Compound  Space group  Functional  Cell volume per atom [A^3/atom]
GeBiSbTe4  R3m  rev-vdW-DF2  32
B20-type MnGe  -  MACE-MPA-0 (machine-learned potential)  13
trigonal Ru$_3$AlZr$_2$  P-3m1  r2SCAN  16
tetragonal LaBC  I4mm  r2SCAN  19